Compound	Space group	Functional	Remark	Computed band gap [eV]
Ba₂Cu₃O₄F₂	I4/mmm	r²SCAN+U	-	0.89
CuAg₉Au₂	P1̄	r2SCAN	-	0.00
RbLaZnS₃	Cmcm	HSE06	-	3.66
HfP₂O₆Cl₂	P3̄m1	HSE06	-	6.24
HfTi3Sb2	I4mm	r2SCAN	-	0.00
C₉H₁₃N₅S₂	P1̄	HSE06	-	3.85
Ba₂Eu₂BiAsO	I4mm	HSE06	-	0.26
La₂TiIr₃Ge₄	P4̄m2	r2SCAN	-	0.00
MgCo3O6	C2	HSE06	-	2.63
Tb₂SnI₂	R3̄m	r²SCAN+rVV10	4f levels left out	0.08
RbLiPtCl6	P312	HSE06	-	3.51
Cs₆PdBi₂	R3̄m	r²SCAN+rVV10	-	0.00